Calculated properties

Al3Zr4 (P6/mmm), vacant zirconium site (VZr), the 2e Zr site | LAK + defect scattering theory (remark: not checked against measurements) | Δρ0,avg/c in the dilute limit: 41.7 μΩ cm per at.%